Computed values

r²SCAN run on Al₂VO₄ (P4₁22) finished: max. atomic moment = 2.04 μB, μ0M = 0.00 T, energy gain of the FM state over the most stable alternative spin configuration = -313 meV per magnetic atom
r²SCAN run on Mg₃RuO₆ (R3̄) finished: max. atomic moment = 1.25 μB, μ0M = 0.22 T, magnitude of the spin polarisation of the Fermi-level density of states = 100 %, energy gain of the FM state over the most stable alternative spin configuration = 43 meV per magnetic atom